formula & space group & case & theory & remark & surface energy [J/m²] \\
\hline
Ti$_{6}$CoCu$_{5}$(001) surface & C2/m & 18.9 Å thick layer & r2SCAN & doubtful & 1.85 \\
ordered In$_{0.2}$Al$_{0.8}$P$_{0.2}$Sb$_{0.8}$(100) surface & I-4 & 9.6 Å thick layer & WC & doubtful: it includes the strain energy of another functional's geometry & 0.92 \\